Calculated properties

reaction [Sn(C2O4)(OH)2(H2O)2](aq) ⇌ [Sn(C2O4)(OH)3(H2O)]⁻(aq) + H⁺(aq), ligand, in any protonation state: oxalate | r2SCAN-D4/SMD//B3LYP-D4 with 12 explicit outer waters (remark: the same calculation in ωB97M-V/SMD missed its lab check; the method's mean absolute error on like measurements is 2.6 log units) | −log₁₀ Ka (T = 25 °C): -0.2
aqueous deprotonation reaction [Au(C2H7NO)(H2O)]⁺ → [Au(C2H7NO)(OH)] + H⁺, ligand, in any protonation state: ethanolamine | r2SCAN-D4/SMD//B3LYP-D4 with 12 explicit outer waters (remark: the same calculation in ωB97M-V/SMD missed its lab check; the method's mean absolute error on like measurements is 2.6 log units) | −log₁₀ Ka (T = 25 °C): 3.5
formation of [Ce(C6H5O7)(OH)(H2O)4]⁻ from aqueous [Ce(C6H5O7)(H2O)6] with release of H2O and H⁺, ligand, in any protonation state: citrate | PBE0-D3(BJ)/SMD//B3LYP-D4 with 12 explicit outer waters (remark: the same calculation in ωB97M-V/SMD missed its lab check; the method's mean absolute error on like measurements is 2.2 log units) | −log₁₀ Ka (T = 25 °C): 6.7
aqueous deprotonation reaction [Ba(C2H3O2)(H2O)8]⁺ → [Ba(C2H3O2)(OH)(H2O)4] + H⁺ + 3 H2O, ligand, in any protonation state: acetate | ωB97M-V/SMD//B3LYP-D4 with no outer waters and a literature proton hydration energy (remark: this method missed its lab check; the method's mean absolute error on like measurements is 4.1 log units) | −log₁₀ Ka (T = 25 °C): 16.4 | standard Gibbs free energy change for the reaction at 25 °C: 93.7 kJ mol⁻¹
the aqueous equilibrium [Bi(C6H5O7)(H2O)4] ⇌ [Bi(C6H4O7)(H2O)3]⁻ + H2O + H⁺, ligand, in any protonation state: citrate | ωB97M-V/C-PCM//B3LYP-D4 with no outer waters and a literature proton hydration energy (remark: the same calculation in ωB97M-V/SMD missed its lab check) | −log₁₀ Ka (T = 25 °C): 7.1
reaction [Mn(C2O4)(H2O)4](aq) ⇌ [Mn(C2O4)(OH)(H2O)3]⁻(aq) + H⁺(aq), ligand, in any protonation state: oxalate | ωB97M-V/C-PCM//B3LYP-D4 with no outer waters and a literature proton hydration energy (remark: the same calculation in ωB97M-V/SMD missed its lab check) | −log₁₀ Ka (T = 25 °C): 12.1
the aqueous equilibrium [Au(CH3N5)(OH)(H2O)2]²⁺ ⇌ [Au(CH3N5)(OH)2(H2O)]⁺ + H⁺, ligand, in any protonation state: 5-aminotetrazolate | r2SCAN-D4/SMD//B3LYP-D4 with 12 explicit outer waters (remark: the same calculation in ωB97M-V/SMD missed its lab check; the method's mean absolute error on like measurements is 2.6 log units) | −log₁₀ Ka (T = 25 °C): -1.9
the aqueous equilibrium [Sn(H3SiO4)(OH)3(H2O)2] ⇌ [Sn(H3SiO4)(OH)4(H2O)]⁻ + H⁺, ligand, in any protonation state: silicate | ωB97M-V/SMD//B3LYP-D4 with 12 explicit outer waters plus a DLPNO-CCSD(T) correction found without them (remark: the same calculation in ωB97M-V/SMD missed its lab check; the method's mean absolute error on like measurements is 1.9 log units) | −log₁₀ Ka (T = 25 °C): 5.3
the aqueous equilibrium [Mg(C5H7O2)(H2O)4]⁺ ⇌ [Mg(C5H7O2)(OH)(H2O)3] + H⁺, ligand, in any protonation state: acetylacetonate | r2SCAN-D4/SMD//B3LYP-D4 with 12 explicit outer waters (remark: the same calculation in ωB97M-V/SMD missed its lab check; the method's mean absolute error on like measurements is 2.6 log units) | −log₁₀ Ka (T = 25 °C): 7.6
acid dissociation equilibrium [Ce(C4H5O6)(H2O)6]³⁺ ⇌ [Ce(C4H4O6)(H2O)6]²⁺ + H⁺ in water, ligand, in any protonation state: L-tartrate | r2SCAN-D4/SMD//B3LYP-D4 with 12 explicit outer waters (remark: the same calculation in ωB97M-V/SMD missed its lab check; the method's mean absolute error on like measurements is 2.6 log units) | −log₁₀ Ka (T = 25 °C): -5.0
acid dissociation equilibrium [Au(C2H8N2)(H2O)2]³⁺ ⇌ [Au(C2H8N2)(OH)(H2O)]²⁺ + H⁺ in water, ligand, in any protonation state: ethylenediamine | DLPNO-CCSD(T)/CBS//B3LYP-D4 plus ωB97M-V/SMD solvation with no outer waters and a literature proton hydration energy (remark: the same calculation in ωB97M-V/SMD missed its lab check; the method's mean absolute error on like measurements is 4.4 log units) | −log₁₀ Ka (T = 25 °C): -10.6
reaction [Ca(C2O4)(H2O)6](aq) ⇌ [Ca(C2O4)(OH)(H2O)5]⁻(aq) + H⁺(aq), ligand, in any protonation state: oxalate | r2SCAN-D4/SMD//B3LYP-D4 with 12 explicit outer waters (remark: the same calculation in ωB97M-V/SMD missed its lab check; the method's mean absolute error on like measurements is 2.6 log units) | −log₁₀ Ka (T = 25 °C): 12.2
formation of [Ag(NO3)(OH)(H2O)]⁻ from aqueous [Ag(NO3)(H2O)3] with release of H2O and H⁺, ligand, in any protonation state: nitrate | r2SCAN-D4/SMD//B3LYP-D4 with 12 explicit outer waters (remark: the same calculation in ωB97M-V/SMD missed its lab check; the method's mean absolute error on like measurements is 2.6 log units) | −log₁₀ Ka (T = 25 °C): 9.3
acid dissociation equilibrium [Bi(NH2OH)(H2O)7]³⁺ ⇌ [Bi(NH2OH)(OH)(H2O)6]²⁺ + H⁺ in water, ligand, in any protonation state: hydroxylamine | ωB97M-V/SMD//B3LYP-D4 with no outer waters and a literature proton hydration energy (remark: this method missed its lab check; the method's mean absolute error on like measurements is 4.1 log units) | −log₁₀ Ka (T = 25 °C): -0.2 | standard Gibbs free energy change for the reaction at 25 °C: -1.0 kJ mol⁻¹
reaction [WO(H2PO4)2(OH)2(H2O)](aq) ⇌ [WO2(H2PO4)2(OH)(H2O)]⁻(aq) + H⁺(aq), ligand, in any protonation state: phosphate | LC-ωPBE-D3(BJ)/SMD//B3LYP-D4 with no outer waters and a literature proton hydration energy (remark: the same calculation in ωB97M-V/SMD missed its lab check; the method's mean absolute error on like measurements is 4.1 log units) | −log₁₀ Ka (T = 25 °C): -3.4
the aqueous equilibrium [Ta(C2H3O2)2(OH)3] + H2O ⇌ [TaO(C2H3O2)2(OH)2(H2O)]⁻ + H⁺, ligand, in any protonation state: acetate | r2SCAN-D4/SMD//B3LYP-D4 with 12 explicit outer waters (remark: the same calculation in ωB97M-V/SMD missed its lab check; the method's mean absolute error on like measurements is 2.6 log units) | −log₁₀ Ka (T = 25 °C): 0.0